rev-vdW-DF2 predicts that Pd5NiHf3Mg3 (space group Cmm2) (at 4 GPa) has a density of states within about 0.4 eV of the Fermi energy of 0.589 states/eV per atom.

DFT-r2SCAN predicts that ZnNiTe (space group F-43m) has a density ρ of 7.919 g/cm³, an average distance from each atom to its closest neighbor of 2.578 Å, a cell parameter a of 5.954 Å and a mean Zn-site bond distance (CN = 4) of 2.578 Å.